GaPtTi (P6_3/mmc) | r2SCAN | net magnetic moment μ: 0.0 μ_B/atom
GeSi2Se6 (P1) | r2SCAN | net magnetic moment μ: 0.0 μ_B/atom
ferroelectric RbH2PO4 | r2SCAN+rVV10 | net magnetic moment μ: 0.0 μ_B/atom
AgI (P-6m2) | r2SCAN+rVV10 | net magnetic moment μ: 0.0 μ_B/atom
Pt2Mg4SrLi3 (R-3m) | r2SCAN | net magnetic moment μ: 0.0 μ_B/atom
TiInO3I (R-3) | r2SCAN | net magnetic moment μ: 0.0 μ_B/atom
YAsS (Pnma) | r2SCAN | net magnetic moment μ: 0.0 μ_B/atom
OsTeS (P213) | r2SCAN | net magnetic moment μ: 0.0 μ_B/atom
K3Cl2F5 (P-3m1) | HSE06 | net magnetic moment μ: 0.0 μ_B/atom
PtMgLiGe (F-43m) | PBEsol | net magnetic moment μ: 0.0 μ_B/atom
SrCsI3 (Cmcm) | r2SCAN+rVV10 | net magnetic moment μ: 0.0 μ_B/atom
BiPtBa (P-6m2) | PBEsol | net magnetic moment μ: 0.0 μ_B/atom
RuCoPaSi2 (I-4m2) | r2SCAN | net magnetic moment μ: 0.0 μ_B/atom
SnHgCl2 (P-3m1) | r2SCAN+rVV10 | net magnetic moment μ: 0.0 μ_B/atom
Cu4RbS3 (P4/mmm) | r2SCAN | net magnetic moment μ: 0.0 μ_B/atom
LaInSiS4 (P21) | r2SCAN | net magnetic moment μ: 0.0 μ_B/atom